{"compound": "bare Cu(111) versus amorphous SiO2 with 4.1 OH per nm²", "system": "initial uptake of bis(cyclopentadienyl)cobalt after the inhibitor bis(dimethylamino)dimethylsilane (100 Pa; a layer with a one-molecule gap in each cell wherever it stays), precursor at 10 Pa", "method": "transition-state theory on optB88-vdW//r2SCAN+rVV10 (no better than guessing on published processes)", "remark": "r2SCAN+rVV10 missed its lab check on sticking probabilities; first steps on ideal surfaces, not a film's selectivity; one patch of a glass that a learned potential made; the slab has a lower form; this approach missed its lab check on selectivity; uptake on Cu(111) may be too high; uptake on SiO2 is rough", "log10 of the uptake rate on Cu(111) over that on SiO2 (150 °C)": 4.1, "log10 of the uptake rate on Cu(111) over that on SiO2 (250 °C)": 3.3, "log10 of the uptake rate on Cu(111) over that on SiO2 (350 °C)": 2.7}